Task: estimate the LDA result for ZrTi2HfO (P4/mmm) (remark: doubtful: it includes the strain energy of another functional's geometry).
Answer: ΔH_mix relative to Hf3ZrO (Pm-3m) and Ti3ZrO (Pm-3m) 12.16 meV atom⁻¹